Simulation summary

ωB97X-D3(BJ) predicts that the gas-phase reaction Al(CH3CH(CH3)O)(CH3)2 + Si(OH)2(OSiH3)2 → Al(OSi(OH)(OSiH3)2)(CH3CH(CH3)O)(CH3) + CH4 (second reactant: a molecular model of a geminal silanol; surface modeled: silica) (remark: the new group bends back onto the metal, which a surface may not allow) has a Mayer bond order of the new Al-O bond in the first product of 0.85.